tetragonal Ta2W [I4/mmm]; anisotropic Eliashberg theory in PBEsol; critical temperature within the anisotropic Migdal–Eliashberg formalism: 1.7 K
cubic Na3Mg [Pm-3m]; anisotropic Eliashberg theory in PBEsol; critical temperature within the anisotropic Migdal–Eliashberg formalism: 0.0 K